## monoclinic hafnium oxide (space group P2_1/c), interstitial Mo atom (Mo(i)), charge +3, spin 1/2, about C1 symmetry, nucleus: O with 1 Mo at 2.04 Å and 4 Hf at 2.13 to 2.50 Å, 2.04 Å from the atom with the most spin
PBEsol on HSE06 geometries results
isotropic ¹⁷O HFCC: -3.26 MHz
¹⁷O anisotropic HFCC A_aniso (A∥ = A_iso + 2A_aniso): -6.25 MHz
eQV_zz/h at the ¹⁷O nucleus: -2.82 MHz
N↑ − N↓ in the atom's Voronoi cell: 0.046 electrons

## (0001) surface of β-Si3N4 covered by 6.0 NH2 and 6.0 NH per nm², reaction Hf-N-H* + SiH2I2 → Hf-N-SiH2I* + HI (next cycle's ligand exchange; following N-H* + HfCl4 → N-HfCl3* + HCl and then N-HfCl3* + NH3 → N-HfCl2(NH2)* + HCl and then N-HfCl2(NH2)* + NH3 → N-HfCl(NH2)2* + HCl and then N-HfCl(NH2)2* + NH3 → N-Hf(NH2)3* + HCl; the grafted Hf is bonded to one N and two NH2 of the surface), 1.50 nm² cell
ωB97M-V//r2SCAN+rVV10 results
remark: r2SCAN+rVV10 missed its lab check on barriers; a higher saddle may lie on the way
barrier height referenced to the adsorbed state: 1.61 eV
ΔE‡ measured from the infinitely separated reactants: -0.40 eV
reverse barrier height with respect to the products in their adsorbed state: 2.05 eV
energetic span δE, max(E_j − E_i) with state j after state i, desorption included: 1.95 eV